Simulation summary

Compound & Symmetry & Case & Functional & Result \\
\hline
Hf2TiC3 & P-3m1 & (10-10) surface, 8.3 Å film & r²SCAN & electronic DOS in a window of about ±0.2 eV centered on the Fermi energy 0.489 states/eV per atom \\
Co$_{4}$LaNi & Cmmm & - & GGA-PBEsol & mean atomic volume 13.8 Å³ per atom \\